DFT results

Q: What does r2SCAN molecular dynamics give for the recoil ejection of WCl from the surface of initially bare W(110), then modified (added Cl: 7.1 per nm²) (kick along the outward normal to the group WCl as a whole with ligands that it shared with its neighbours, which has 10 W-W, 1 W-Cl and 2 Cl-W bonds to the surface and whose W lies 1.93 Å below the highest atom, 0.85 nm² cell at 0 K, one trajectory after a recoil of 12.68 eV)?
A: The maximum substrate atom displacement at the moment of WCl escape is 1.06 angstrom.

Task: estimate the PBEsol on HSE06 geometries result for the Be_Ga–V_Ga complex in alpha-GaN (charge -2, spin 1, about C1 symmetry, nucleus: Ga with 4 N at 1.92 to 1.97 Å, 1.92 Å from the atom with the most spin).
Answer: site spin magnetisation (Voronoi-cell integration) -0.001 electrons